Computed values

rev-vdW-DF2//r2SCAN+rVV10 gives NH2 adsorbed on dried amorphous SiO2, with strained, exposed Si and 1.4 free OH per nm² (coverage 0.69 per nm², intact) (remark: the same calculation in r2SCAN+rVV10 missed its lab check; one small patch, and a learned potential made the glass; the surface is metastable, as it has a lower form) an adsorption energy (negative if bound) of -1.57 eV.

harmonic transition-state theory on r2SCAN+rVV10//rev-vdW-DF2 gives the reaction Cu(acac)2* → Cu(CH3C(O)CHC(CH2)O)(acac)* + H* on Al-terminated θ-CuAl2(001) precovered with 2.7 CH3CH(CH2)CH3 per nm² (1.83 nm² cell, acac: acetylacetonate) (remark: the same calculation in rev-vdW-DF2 missed its lab check on clean surfaces' barriers; the surface itself rearranges; it may split as it lands; the search may have missed a lower arrangement of the layer; may be too fast, as any rise to the separated fragments isn't counted) a log10 of the forward rate constant in s⁻¹ (200 °C) of 3.3, a log10 of the forward rate constant in s⁻¹ (300 °C) of 4.8 and a log10 of the forward rate constant in s⁻¹ (400 °C) of 5.9.

harmonic transition-state theory on RPBE//rev-vdW-DF2 gives Rh(111): Zn(C<sub>2</sub>H<sub>5</sub>)(acac)* -> Zn(C<sub>2</sub>H<sub>5</sub>)* + acac* (acac: acetylacetonate) a log10 of the backward rate constant in s⁻¹ (300 °C, per site at unit coverages) of 9.6 and a log10 of the reaction probability per collision from the gas (300 °C) of -8.6.

r2SCAN+rVV10 predicts that a surface Al atom (bonded to 5 O; 0.7 Å below the adsorbate-free surface's top heavy atom) beside reacted AlMe3 (split into CH3Al (on O) and 2 × CH3 (on Al)) on bare α-Al2O3(0001) (coverage 0.73 per nm²) (remark: other products may be lower) has a shortest bond length Al-O of 1.72 Å and a longest bond length Al-O of 2.11 Å.